Computed values

compound	functional	remark	thermochemical threshold energy at 0 K [eV]
GeFCl⁺ + Cl + 2e⁻ channel in electron ionization of gaseous GeFCl2	r2SCAN-D4//ωB97X-D3(BJ)	not checked against measurements	12.60